GGA-PBE gives antiperovskite Sc$_{3}$InN an energy of formation of -1.1 eV/atom.

SevenNet-l3i5 (machine-learned potential) gives rhombohedral Cu3 Ru2 in R$\bar{3}$m a lowest optical phonon at the zone centre (negative if imaginary) of 43.94 cm⁻¹.